conversion of the ring species cyclo[CCHCH(O)CHCHCH]* to cyclo[CCCH(O)CHCHCH]* with release of H* onto Mo(110) by r²SCAN+rVV10//rev-vdW-DF2 (remark: the same calculation in rev-vdW-DF2 missed its lab check) => E_TS − E_IS, with the adsorbed reactant as initial state 1.14 eV
gas-phase ion-pair formation e⁻ + GaH2(NEt2) → GaH2⁻ + NEt2⁺ (rearranged) + e⁻ by PBE0-D3(BJ)//ωB97X-D3(BJ) (remark: not checked against measurements) => thermodynamic energy threshold E_thr at 0 K 7.29 eV
Si(110), with one H on each top Si atom, reaction PH2(tBu) → PH(tBu)* + H* (opening one of the surface's Si-Si bonds; PH2(tBu) = (tert-butyl)phosphine), 1.25 nm² cell by ωB97M-V//r²SCAN+rVV10 (remark: not checked against measurements) => E(adsorbed products) − E(separated reactants) 0.02 eV
amorphous InGaZnO₄, O atom (bonded to 2 In and 1 Ga; 3.94 Å from the defect) at an O vacancy holding two H (charge +2; as one H on metal and a hydroxyl; the missing O was bonded to 3 In; nearest metals In at 2.0 Å, In at 2.1 Å, In at 2.3 Å, Zn at 3.1 Å and In at 3.2 Å) by LAK on r²SCAN geometries (remark: such values missed their lab check; a learned potential made the glass; the sign means little, as η is near 1) => ¹⁷O C_Q 3.36 MHz
gaseous Zr(MeCp), name: (methylcyclopentadienyl)zirconium by ωB97M-V//ωB97X-D3(BJ) (remark: the doublet is spin-contaminated, so the true gap may differ much; a ground state's spin is unsure) => doublet–quartet electronic energy gap (E_D − E_Q) 0.02 eV
amorphous In-Ga-Zn oxide (In:Ga:Zn = 2:2:1), O atom (bonded to 2 Ga and 1 Zn at 1.84 to 2.02 Å), defect-free, quenched sample 3 by HSE06 on r²SCAN geometries (remark: such values missed their lab check; a learned potential made the glass) => ¹⁷O C_Q 5.46 MHz
NH₃/Ru(10-11) by detailed balance with unit sticking on rev-vdW-DF2 (remark: this method missed its lab check on binding energies) => log10 of the rate constant for desorption in s⁻¹ at 200 °C 3.1, log10 of the rate constant for desorption in s⁻¹ at 300 °C 5.1, log10 of the rate constant for desorption in s⁻¹ at 400 °C 6.5
rutile tin(IV) oxide, tin-site yttrium, charge -1, atom: Sn with 6 O at 2.02 to 2.08 Å, 3.2 Å from the defect by r²SCAN ΔSCF (remark: such values missed their lab check, which had only other elements) => Sn 3d binding energy shift with respect to the pristine bulk -0.55 eV, initial-state Sn 3d binding-energy shift with respect to the pristine crystal -0.56 eV, screening contribution to the Sn 3d binding-energy shift with respect to the pristine crystal 0.01 eV